First-principles data

At the PBEsol with a finer k-mesh on r2SCAN+rVV10 geometries level, a shorted capacitor of polar (Pca21) Hf0.5Zr0.5O2 (001) between Mo(110) electrodes (8 cation planes thick, ordered alloy, bcc Mo strained to fit the film, single domain, polarization counted from cubic fluorite, with Sn in place of all the outermost cations at its top interface, polarized toward the top interface) (remark: the same calculation in HSE06 missed its lab check; an interface reacted) shows a Schottky barrier for electrons Φ$_{Bn}$ (P away from the contact) of 1.38 eV, a conduction-band offset from the electrode Fermi level (P toward the interface) of 1.52 eV, a hole barrier height for polarization directed away from the interface of 2.68 eV and a hole barrier Φ$_h$ at the interface with positive bound polarization charge of 2.54 eV.
According to r2SCAN on r2SCAN+rVV10 geometries, intact adsorbed OH on clean, distorted cubic TaN(100) surface (adsorption density 0.65 nm⁻²) (remark: the thin slab distorts; the surface is metastable, as it has a lower form) has a work function after adsorption of 3.33 eV.